DFT results

Cu7Ag2 (space group Immm) / DFT-HSE06 / formation energy: 0.05 eV per atom
PPbF7 (space group P-1) / DFT (LDA) (remark: doubtful: it includes the strain energy of another functional's geometry) / formation energy: -2.72 eV per atom
Mn14RuCo (space group P4/mmm) / vdW-DF2 (remark: doubtful: it includes the strain energy of another functional's geometry) / formation energy: 0.14 eV per atom
AlScSrSe4 (space group P4/nbm) / DFT-r2SCAN / formation energy: -1.70 eV per atom
Sn2TiBaO6 (space group P4mm) / DFT-PBEsol / formation energy: -2.32 eV per atom
GaRh2Mn (space group Fm-3m) / DFT-PBEsol / formation energy: -0.50 eV per atom
Ca2Sr2NaB3N6 (space group Fmmm) / DFT-r2SCAN / formation energy: -1.27 eV per atom
Ge6SnSSe6 (space group R3m) / r²SCAN-L (remark: doubtful: it includes the strain energy of another functional's geometry) / formation energy: -0.19 eV per atom
Hf2CuScN4 (space group Cmcm) / DFT-HSE06 (remark: doubtful: it includes the strain energy of another functional's geometry) / formation energy: -1.32 eV per atom
Nb2WGe2 (space group P4/mbm) / DFT-PBEsol / formation energy: -0.28 eV per atom
Al3Ni2 (space group I4/mmm) / DFT-r2SCAN / formation energy: -0.53 eV per atom [experimental value: Al3Ni2 (P-3m1): formation enthalpy -0.585 eV/atom (298 K)]
Fe2SrBa3S9 (space group P3m1) / DFT-PBEsol (remark: not the ground state) / formation energy: -1.12 eV per atom
InAu (space group P21/m) / DFT (LDA) (remark: doubtful: it includes the strain energy of another functional's geometry) / formation energy: -0.22 eV per atom [experimental value: InAu (phase not stated): formation enthalpy -10.8 kcal/mol (298.15 K)]
MgAl2Ga (space group I-4m2) / MACE-MPA-0 (machine-learned potential) / formation energy: -0.02 eV per atom
Nb3Si2 (space group P4/mbm) / N12 / formation energy: -0.87 eV per atom
Co2IrPd (space group P21/m) / vdW-DF-C09 (remark: doubtful: it includes the strain energy of another functional's geometry) / formation energy: 0.11 eV per atom
Ni3W (space group P21/m) / MACE-MPA-0 (machine-learned potential) / formation energy: -0.10 eV per atom
ordered Hf0.5Zr1.5MoSi2 (space group Cm) / r²SCAN+SOC (remark: doubtful: it includes the strain energy of another functional's geometry) / formation energy: -0.84 eV per atom
RhZr3 (space group Pm-3n) / PET-OMat-S (machine-learned potential) / formation energy: -0.32 eV per atom
SnAuNi4 (space group C2/m) / DFT-PBEsol / formation energy: -0.08 eV per atom
ordered Rb0.5K0.5PbAs (space group P3m1) / rev-vdW-DF2 (remark: doubtful: it includes the strain energy of another functional's geometry) / formation energy: -0.34 eV per atom
Lu3Y2LaO9 (space group Cm) / DFT-r2SCAN / formation energy: -3.82 eV per atom
Al2B2P3Sb (space group P3m1) / RPA@r²SCAN / formation energy: -0.12 eV per atom
PbLi2F6 (space group R3) / DFT-r2SCAN / formation energy: -2.61 eV per atom
ordered Hg0.6Cd0.4S (space group R-3m) / DFT-HSE06 (remark: doubtful: it includes the strain energy of another functional's geometry) / formation energy: -0.22 eV per atom
Al4Ni (space group P3121) / DFT-HSE06 / formation energy: -0.28 eV per atom
Cu2Mg2Ba3As4 (space group P-3m1) / SevenNet-l3i5+D3(BJ) (machine-learned potential) / formation energy: -0.84 eV per atom
CuRh2ScB (space group P4/mmm) / DFT-PBEsol / formation energy: -0.56 eV per atom
Ti3S3Se2Te (space group P3m1) / r²SCAN+D3(BJ) / formation energy: -1.35 eV per atom
VCr4Se8 (space group P-3m1) / DFT-r2SCAN (remark: doubtful: it includes the strain energy of another functional's geometry) / formation energy: -0.76 eV per atom
BAl3N2P2 (space group P3m1) / DFT-HSE06 (remark: doubtful: it includes the strain energy of another functional's geometry) / formation energy: -0.33 eV per atom
ZnAg2BaSb (space group Imm2) / r²SCAN+SOC / formation energy: -0.39 eV per atom